DFT results

r²SCAN predicts that aluminate sodalite Sr₄Al₆O₁₂Se has an enthalpy of formation of -3.25 eV atom⁻¹.

r²SCAN predicts that Mg₃WO₆ (magnesium tungsten oxide) (#14) has a volume of 10.2 Å³/atom.

r2SCAN+rVV10 predicts that an Ag₈In₇TcTe₈Se₈(0 2 1) slab (#5) has a surface energy γ of 0.41 J/m2.

RPBE predicts that an intermetallic Hg₂InBi₅(1 1 0) slab (#8) has a surface energy γ of 0.06 J/m2.